First-principles data

Task: estimate the PBEsol ΔSCF on r2SCAN geometries result for the Li_Zn–Ga_Zn pair in IGZO in P2/m (Ga and Zn ordered in rows, charge 0, atom: O with 2 Ga at 1.87 to 2.04 Å, 1 Zn at 1.96 Å and 1 Li at 1.97 Å, 2.0 Å from the defect) (remark: such values missed their lab check).
Answer: core-level O 1s binding-energy shift (relative to the same site in the perfect crystal) -0.36 eV and core-level O 1s binding-energy shift (relative to the mean over O's sites in the perfect crystal) -0.27 eV